| compound | system | theory | remark | O 1s binding energy shift without final-state effects, relative to the O average in the defect-free film [eV] | change in the atom's initial-state O 1s binding energy on introducing the defect [eV] |
|---|---|---|---|---|---|
| a-InGaZnO4 (low density, 4.75 g/cc) | O atom (bonded to 2 In and 1 Ga; 3.39 Å from the defect) at an O vacancy holding one H (charge -1; as H on metal; the missing O was bonded to 1 In, 1 Ga and 1 Zn; nearest metals Zn at 1.6 Å, Ga at 2.0 Å, In at 2.5 Å, Ga at 3.2 Å and Zn at 3.7 Å) | r2SCAN | not checked against measurements; a learned potential made the glass; metals trap two of the electrons, and in HSE06 such forms are almost never as stable as charge +1; without the cell's charged background, about 0.2 eV higher per unit of positive charge; with the core hole its sign may differ | 0.46 | -0.32 |